DFT results

compound	system	functional	remark	core-level O 1s binding-energy shift (relative to its element's mean in the defect-free film) [eV]
low-density a-InGaZnO₄ model with ρ = 4.75 g·cm⁻³	O atom (of a hydroxyl; neighbours Zn at 2.03 Å (which has 4 O), Zn at 2.09 Å (4 O), In at 2.15 Å (5 O); H at 0.980 Å; 0.98 Å from the defect) at interstitial H (charge +1; as a hydroxyl; nearest metals Zn at 2.4 Å, In at 2.5 Å, Zn at 2.8 Å, Zn at 2.9 Å and Ga at 3.2 Å)	r2SCAN ΔSCF	a learned potential made the glass; includes a lasting rearrangement of the glass; without the cell's charged background, about 0.2 eV higher per unit of positive charge	1.36